First-principles data

* orthorhombic PtZn3 (space group Pmmn, #59), Co_Pt, on 1 of 8 sublattice sites: r²SCAN+rVV10 mean density of states in a window of roughly ±0.4 eV centred on EF 0.294 states/eV per atom
* monoclinic Sc3Cu7Zn2 (space group C2/m, #12), V_Cu^0 (7-fold site), supercell of 36 atoms: DFT-PBEsol mean density of states in a window of roughly ±0.4 eV centred on EF 0.688 states/eV per atom
* FeCo7Pd4 (space group P3m1), Zn substituting for Co (site 1 of 7), 3.57% Zn: vdW-DF-cx mean density of states in a window of roughly ±0.4 eV centred on EF 1.112 states/eV per atom, spin polarisation in the vicinity of the Fermi level -54.90 %, net μ_spin per cell 60.42 μB, largest single-site spin moment (m_max) 2.466 μB
* tetragonal LaNiN (space group P42/mmc, #131), Pd_Ni, doped with 12.5% palladium: DFT-r2SCAN mean density of states in a window of roughly ±0.4 eV centred on EF 0.454 states/eV per atom
* tetragonal Ba2LaTi2O7 (space group I4/mmm, #139), V_Ti^0, supercell of 24 atoms: DFT-r2SCAN mean density of states in a window of roughly ±0.4 eV centred on EF 0.486 states/eV per atom
* antiperovskite MgCo3C (space group Pm-3m, #221), In_Mg, doped with 25% indium: DFT-r2SCAN mean density of states in a window of roughly ±0.4 eV centred on EF 0.783 states/eV per atom, spin polarisation in the vicinity of the Fermi level -25.57 %, net μ_spin per cell 11.48 μB, largest single-site spin moment (m_max) 1.070 μB
* 211 MAX phase Ta2AlC, Be_Al, doped with 12.5% beryllium: DFT-r2SCAN mean density of states in a window of roughly ±0.4 eV centred on EF 0.290 states/eV per atom
* tetragonal Y2NiZn7 (space group P-4m2, #115): HISS mean density of states in a window of roughly ±0.4 eV centred on EF 0.456 states/eV per atom
* rhombohedral CaCu3 (space group R-3m, #166), Hf_Ca, on 1 of 8 sublattice sites: DFT-PBEsol mean density of states in a window of roughly ±0.4 eV centred on EF 0.425 states/eV per atom
* Sr2PdAl (space group R3m): SOGGA11 mean density of states in a window of roughly ±0.4 eV centred on EF 0.884 states/eV per atom
* CoNi3Al4 (space group Cmmm): DFT-PBEsol mean density of states in a window of roughly ±0.4 eV centred on EF 0.516 states/eV per atom, spin polarisation in the vicinity of the Fermi level -1.31 %, largest single-site spin moment (m_max) 0.360 μB
* hexagonal Zr4C2SbAs (space group P-6m2, #187): LAK mean density of states in a window of roughly ±0.4 eV centred on EF 0.432 states/eV per atom
* TiSi (space group Cmcm), neutral O interstitial, 24-atom cell: DFT-r2SCAN mean density of states in a window of roughly ±0.4 eV centred on EF 0.454 states/eV per atom
* Ta3WMo8 (space group P1): vdW-DF mean density of states in a window of roughly ±0.4 eV centred on EF 0.521 states/eV per atom
* orthorhombic Ba2SrGe6 (space group Immm, #71): TM mean density of states in a window of roughly ±0.4 eV centred on EF 0.325 states/eV per atom
* orthorhombic Co3NiSiGe (space group Pmn21, #31), V_Si^0, supercell of 24 atoms: DFT-HSE06 mean density of states in a window of roughly ±0.4 eV centred on EF 0.216 states/eV per atom, spin polarisation in the vicinity of the Fermi level 2.39 %, net μ_spin per cell 19.4 μB, largest single-site spin moment (m_max) 1.921 μB
* orthorhombic MgZr3N (space group Cmcm, #63), Ta_Zr (15-fold site), on 1 of 18 sublattice sites: HISS mean density of states in a window of roughly ±0.4 eV centred on EF 0.428 states/eV per atom
* rhombohedral Mg4Pd3 (space group R-3, #148), V_Mg^0 (next to 2 Mg and 6 Pd), supercell of 28 atoms: DFT-HSE06 mean density of states in a window of roughly ±0.4 eV centred on EF 0.335 states/eV per atom
* Ag4AlGa (space group Pm): MS0 (remark: doubtful: the cell isn't fully relaxed) mean density of states in a window of roughly ±0.4 eV centred on EF 0.270 states/eV per atom, mixing energy relative to Ag2Al and Ag2Ga in the Cmmm structure 2.795 meV per atom
* W2Ir5Pt (space group Amm2): r²SCAN+SOC mean density of states in a window of roughly ±0.4 eV centred on EF 0.653 states/eV per atom
* tetragonal TaVGe (space group P4/nmm, #129): DFT-PBEsol mean density of states in a window of roughly ±0.4 eV centred on EF 0.580 states/eV per atom
* monoclinic Si6GeSn5 (space group Cm, #8), Sb_Sn (site 3 of 5), on 1 of 15 sublattice sites: DFT-HSE06 mean density of states in a window of roughly ±0.4 eV centred on EF 0.125 states/eV per atom
* cubic Fe15Si (space group Pm-3m, #221): DFT (LDA) mean density of states in a window of roughly ±0.4 eV centred on EF 1.071 states/eV per atom, spin polarisation in the vicinity of the Fermi level 20.34 %, largest single-site spin moment (m_max) 2.334 μB
* rhombohedral FeRh4Si2 (space group R-3m, #166), Ni_Fe, on 1 of 4 sublattice sites: DFT-r2SCAN mean density of states in a window of roughly ±0.4 eV centred on EF 0.373 states/eV per atom, spin polarisation in the vicinity of the Fermi level -16.30 %, net μ_spin per cell 14.25 μB, largest single-site spin moment (m_max) 3.331 μB